Simulation summary

Calculations on Mo5 W1 in No. 65 with DFT-r2SCAN yield a formation energy of 0.0 eV/atom.
Calculations on Ru1 Si1 Ti1 in No. 62 with DFT-r2SCAN yield a formation energy of -0.9 eV/atom.
With DFT-r2SCAN, we obtain for Fe1 Hf3 Sn2 Zr3 in No. 189 a formation energy of -0.3 eV/atom.
Calculations on Ba2 Se5 Zn1 Zr1 in No. 36 with r2SCAN+rVV10 yield a formation energy of -1.8 eV/atom.
Calculations on Sc1 Sn1 Ti1 in No. 129 with DFT-r2SCAN yield a formation energy of -0.6 eV/atom.
Calculations on Al4 Mn1 Pt2 in No. 166 with DFT-r2SCAN yield a formation energy of -0.9 eV/atom.
With r2SCAN+rVV10, we obtain for C2 Cl5 La4 in No. 71 a formation energy of -2.0 eV/atom.
Calculations on Ba3BiN in P63/mmc with r2SCAN+rVV10 yield a formation energy of -1.1 eV/atom.
With DFT-r2SCAN, we obtain for Ba5 O14 Sc6 in No. 36 a formation energy of -3.4 eV/atom.
Calculations on Au1 Lu1 S2 in No. 194 with r2SCAN+rVV10 yield a formation energy of -1.4 eV/atom.
With DFT-r2SCAN, we obtain for TiPd4Sn in C2/m a formation energy of -0.6 eV/atom.
With DFT-r2SCAN, we obtain for Ni7SnP2 in I4/mmm a formation energy of -0.4 eV/atom.
With DFT-r2SCAN, we obtain for Sc2CuSi in Amm2 a formation energy of -0.6 eV/atom.
Calculations on MgSeF6 in P21/c with DFT-r2SCAN yield a formation energy of -2.4 eV/atom.
With DFT-r2SCAN, we obtain for Ga5 Nb2 in No. 127 a formation energy of -0.3 eV/atom.
Calculations on RhOF in P21 with DFT-r2SCAN yield a formation energy of -1.2 eV/atom.
With DFT-r2SCAN, we obtain for F8 O5 Y6 in No. 14 a formation energy of -4.3 eV/atom.
With DFT-r2SCAN, we obtain for As2 Sb1 Sc6 Se3 in No. 12 a formation energy of -1.6 eV/atom.
Calculations on Rb2SrPbF6 in Fm-3m with DFT-r2SCAN yield a formation energy of -3.1 eV/atom.
With r2SCAN+rVV10, we obtain for Ba1 Cs1 Se4 U1 in No. 63 a formation energy of -1.7 eV/atom.
Calculations on Ac1 O6 Rh1 Tc1 in No. 149 with DFT-r2SCAN yield a formation energy of -2.0 eV/atom.
With DFT-r2SCAN, we obtain for In1 Pu2 Rh2 in No. 127 a formation energy of -0.7 eV/atom.
Calculations on Ag2 Cu1 F6 Zn1 in No. 14 with DFT-r2SCAN yield a formation energy of -1.8 eV/atom.
Calculations on C16H16ClNO2S2 in Pc with r2SCAN+rVV10 yield a formation energy of -0.1 eV/atom.